First-principles data

[r²SCAN] tetragonal Mn4Rh3Pt [I4/mmm]: V/N = 14 Å^3/atom
[r²SCAN] orthorhombic MnInSi [Pnma]: calculated electronic band gap = 0.0 eV
[r2SCAN+U] monoclinic La2TbScO6 [P21/m], non-spin-polarized: E_form = -3.9 eV atom⁻¹
[r²SCAN] Cu3SiO3 [P1]: V/N = 13 Å^3/atom
[r2SCAN+rVV10] PAt3O4 [P4/n]: E_form = -1.1 eV atom⁻¹
[r2SCAN+rVV10] Ru3Se5F2 [Pmma]: density ρ = 6.53 g cm⁻³, ΔE vs. competing phases = 257 meV per atom, atomization energy per atom = 4.18 eV atom⁻¹, DOS at the Fermi level = 0.20 per eV per atom
[r2SCAN+U] monoclinic vanadium oxyhydroxide [Pc]: maximum local magnetic moment = 1.50 μB, saturation magnetisation μ_0M_s = 0.00 T, ferromagnetic stabilization energy relative to the lowest competing magnetic order = -13 meV per magnetic atom
[r²SCAN] tetragonal CrNb2O3 [P4/mmm]: maximum local magnetic moment = 2.06 μB, saturation magnetisation μ_0M_s = 0.00 T, absolute value of the spin polarization at EF = 0.00 %, ferromagnetic stabilization energy relative to the lowest competing magnetic order = -30 meV per magnetic atom
[r2SCAN+Gutzwiller] MoFeSi [Pnma]: quasiparticle mass renormalisation m*/m_DFT within the Gutzwiller approximation (GA) = 1.17, single-component local moment m_rms of the most magnetic site within the Gutzwiller approximation (GA) = 1.69 μB
[r²SCAN] hexagonal ReRuIr2 [P-6m2]: density ρ = 19.77 g cm⁻³, ΔE vs. competing phases = 65 meV per atom, atomization energy per atom = 7.15 eV atom⁻¹, DOS at the Fermi level = 0.69 per eV per atom
[r2SCAN+rVV10] tetragonal Ag2HgGeTe4 [P-42c]: modulus of rigidity = 12 GPa, Young's modulus (Y) = 33 GPa
[r²SCAN] rock salt hafnium nitride: magnetization M = 0.0 Bohr magnetons per atom
[r²SCAN] cubic Ti3Sn [Pm-3n]: bulk modulus K = 116 GPa
[r2SCAN+rVV10] tetragonal BeSnN2 [I-42d]: magnetization M = 0.0 Bohr magnetons per atom
[r²SCAN] trigonal LuCuZnAs2 [P3m1]: density ρ = 7.98 g cm⁻³, ΔE vs. competing phases = 22 meV per atom, atomization energy per atom = 3.82 eV atom⁻¹
[r²SCAN] monoclinic Ag2MnCO2F6 [C2/m]: E_form = -1.9 eV atom⁻¹